PbSi5C3Ge3 (P3m1) was studied in PBEsol, where its formation energy equals 0.23 eV/atom.
Within optPBE-vdW, C10H6Se2 (P-1) (-1% biaxial strain in the (001) plane) is found to have a calculated band gap of 2.27 eV.
Within PET-OMat-S (machine-learned potential), Mg2Cd5Se2Te5 (R3m) is found to have a bulk modulus of 37 GPa.
Within r2SCAN+D3(BJ)-ATM, C4H6N4O3Se2 (P-1) (-0.8% biaxial strain in the (100) plane) (remark: doubtful) is found to have a hole mass (harmonic mean over directions) of 6.079 m_e.
Within WC, TlGaF6 (R-3) (+1.5% biaxial strain in the (0001) plane) is found to have a calculated band gap of 2.91 eV.
CoNi4Fe3 (I4/mmm) was studied in PBEsol+DMFT, where its calculated band gap equals 0.00 eV.
Within PBEsol, InAl4BN6 (Cm) is found to have a calculated band gap of 2.38 eV.
Within LDA, Mn6Bi2P (P-62m) is found to have a calculated band gap of 0.00 eV.
alpha-cristobalite germania (P4_12_12) (+2.4% biaxial strain in the (100) plane, other dimensions held) was studied in HSE06, where its calculated smallest direct gap equals 5.522 eV, its hole mass (harmonic mean over directions) equals 2.816 m_e, its energy relative to the unstrained cell equals 2.325 meV/atom and its mean in-plane stress, positive in tension equals 1.134 GPa. In experiments on unstrained GeO2 (rutile, P42/mnm), the band gap is 4.68 eV.
ScRhPb (Pnma) was studied in PBEsol, where its formation energy equals -0.53 eV/atom.
Lu6TaO12 (R-3) was studied in MACE-MPA-0 (machine-learned potential) (remark: without LO-TO splitting), where its highest zone-center phonon frequency equals 730 cm-1.
Within r2SCAN, KNa2VO4 (I-42m) is found to have a volume of 14.9 Å³/atom.
Within SevenNet-l3i5+D3(BJ) (machine-learned potential), La2Hf2SiO9 (C2/m) is found to have a volume of 13.6 Å³/atom.
Within PET-OMAD-S (machine-learned potential), MgZnGe (P6_3/mmc) is found to have a formation energy of -0.07 eV/atom.
Sc3Y2Al2N7 (R3m) was studied in PET-OMAD-S (machine-learned potential) (remark: without LO-TO splitting), where its highest zone-center phonon frequency equals 675 cm-1.
SiGe7P16 (R-3) was studied in PET-OMat-S (machine-learned potential), where its bulk modulus equals 64 GPa.
neptunyl(VI) fluoride (NpO2F2) (R-3m) was studied in HISS, where its net magnetic moment equals 0.20 μB/atom.
Within PBEsol, CrSn2O6 (P42/mnm) is found to have a net magnetic moment of 0.22 μB/atom.
Within PET-OMat-S (machine-learned potential), cadmium sulphide (CdS) (I-4m2) (on the lattice of MnS) (remark: doubtful) is found to have a shear modulus (Hill average) of 10.55 GPa, a Young's modulus (Hill average) of 30.58 GPa, an elastic constant C11 of 119.4 GPa, an elastic constant C12 of 84.69 GPa, an elastic constant C13 of 97.09 GPa and an elastic constant C33 of 106.6 GPa. Experiment gives unstrained CdS (P63mc) a shear modulus of 15 GPa and a Young's modulus of 45 GPa.
Zr4NiGaN2 (P-6m2) (-1.5% biaxial strain in the (0001) plane) was studied in PBEsol, where its density of states within about 0.2 eV of the Fermi level equals 0.653 states/eV per atom, its energy relative to the unstrained cell equals 6.189 meV/atom and its mean in-plane stress, positive in tension equals -4.482 GPa.
Within r2SCAN, Sr2LiAgIn4Si2 (Amm2) is found to have a volume of 24.1 Å³/atom.
Within PET-OMat-S (machine-learned potential), BaSrRhGe (R3m) is found to have a volume of 35.8 Å³/atom.
Within GLLB-SC, tetragonal perovskite strontium hafnate is found to have a calculated band gap of 7.18 eV. Experiment gives SrHfO3 (cubic perovskite, Pm-3m) a band gap of 6.1 eV.
MgBeSnPbAs4 (P1) was studied in MACE-MPA-0 (machine-learned potential), where its transverse speed of sound in a polycrystal equals 1.938 km/s and its elastic Debye temperature equals 218.8 K.